Simulation summary

Bi₃Sr, slab model of the (111) surface, thickness ≈ 12 Å, Sn substituted for the outermost Bi; DFT-PBEsol (remark: doubtful); density of states within about 0.2 eV of the Fermi energy 0.693 states/eV per atom
Fe₂NiPt (Pmmm, no. 47), (110) slab, 8.5 Å slab; WC; density of states within about 0.2 eV of the Fermi energy 0.873 states/eV per atom; degree of spin polarisation around E_F -55.81 %; largest atomic spin magnetic moment 2.853 Bohr magnetons
GaInTe₂ (R-3m, no. 166), (11-20) slab, 8.5 Å slab; r²SCAN+rVV10; density of states within about 0.2 eV of the Fermi energy 0.354 states/eV per atom
AlB2-type zirconium diboride (P6/mmm, no. 191); r²SCAN+rVV10; density of states within about 0.2 eV of the Fermi energy 0.102 states/eV per atom
θ-Al2Cu (I4/mcm), (101) surface, 7.6 Å film; DFT-PBEsol; density of states within about 0.2 eV of the Fermi energy 0.375 states/eV per atom
NiRuSi₄ (R-3m, no. 166), (11-20) slab, 3.9 Å slab; DFT-PBEsol (remark: doubtful); density of states within about 0.2 eV of the Fermi energy 0.319 states/eV per atom
TiMoC (P3m1), (11-20) surface, 7.5 Å film; DFT (LDA); density of states within about 0.2 eV of the Fermi energy 0.785 states/eV per atom
NiPdSi₂ (P2₁/m, no. 11), (001) slab, 17.8 Å slab; DFT (LDA); density of states within about 0.2 eV of the Fermi energy 0.390 states/eV per atom
AlInNSb (P3m1, no. 156); DFT-PBE; density of states within about 0.2 eV of the Fermi energy 0.227 states/eV per atom
C₃Nb₂Ta (Immm, no. 71), (001) slab, 9.5 Å slab; DFT-PBEsol; density of states within about 0.2 eV of the Fermi energy 0.379 states/eV per atom
Ge2SiC (P3m1), (11-20) surface, 5.3 Å film; DFT (LDA) (remark: doubtful); density of states within about 0.2 eV of the Fermi energy 0.199 states/eV per atom
Ag₃Zn, slab model of the (111) surface, ≈9-Å-thick layer; WC (remark: doubtful); density of states within about 0.2 eV of the Fermi energy 0.338 states/eV per atom